Compound, Space group, Functional, G [GPa], Tensile modulus [GPa]
Heusler Co2FeSn, -, r2SCAN meta-GGA, 85, 221
rhombohedral KLa12BiSn2O24, No. 146, r2SCAN meta-GGA, 35, 94
rhombohedral PdZr2AsTe2, No. 166, r2SCAN meta-GGA, 37, 98
orthorhombic BeScAlO4, No. 62, r2SCAN meta-GGA, 116, 295
rhombohedral Ti3Au2C2, No. 166, r2SCAN meta-GGA, 77, 200
monoclinic Ta6Ru6AsTe23, No. 8, r2SCAN meta-GGA, 15, 38
orthorhombic Hf2B3, No. 63, r2SCAN meta-GGA, 214, 490
orthorhombic Zr6SiSb2, No. 71, r2SCAN meta-GGA, 50, 131